Within HSE06 hybrid DFT, LuNO$_{2}$Ti in I2$_{1}$2$_{1}$2$_{1}$, orthorhombic is found to have an enthalpy of formation of -2.77 eV/atom. Within HSE06 hybrid DFT, Hg$_{4}$SSe$_{2}$Te in P2/m, monoclinic is found to have an enthalpy of formation of -0.04 eV/atom.